Computed values

According to HSE06 hybrid DFT, B(Si)–Y(Hf) in zircon-type hafnium(IV) silicate (lowest formation energy configuration for each q) (remark: the pair may not be bound; the supercell may bias an open shell's anisotropy; a charge isn't stable at this strain; not checked against measurements) has a (-1/-2) charge transition level above the VBM at +1.5% hydrostatic volume change of 1.604 eV, a Fermi level above E_V at which the stable charge state changes between -1 and -2, with +2% biaxial strain in the (001) plane of 1.522 eV and a CTL (-1/-2) from the valence band edge at +1% strain, [100] uniaxial loading, most favourable orientation of 1.600 eV.